Computed values

At the HSE06 on r2SCAN+rVV10 geometries level, an unsupported 6-cation-layer Hf0.5Zr0.5O2 (100) slab cleaved from the antipolar Pbca phase (10.0 x 5.2 x 5.1 Å reference cell for hkl, interleaved Hf and Zr planes, top and bottom surfaces each with 1 H2O adsorbed per 27 Å² cell) (remark: not checked against measurements; the bare film is only metastable; sensitive to the arrangement of H) shows a change in ionisation energy from the bare film (from the bulk band edge, mean of both faces) of -0.83 eV.
At the r2SCAN+rVV10 level, a free-standing (010) slab of polar orthorhombic (Pca21) HfO2 with 6 cation layers (polar c axis, coverage of 2 HCl per 26 Å² on each face) (remark: not checked against measurements; the bare film is only metastable; sensitive to the arrangement of H) shows a change in ionisation energy from the bare film (from the bulk band edge, mean of both faces) of 0.91 eV.